| Crystal | Symmetry | System | Theory | Volume [Å³ per atom] |
|---|---|---|---|---|
| InGaBiAs | P$\bar{4}$m2 | SL with (m, n) = (2, 2) | PET-MAD-S 1.6 (machine-learned potential) | 30.1 |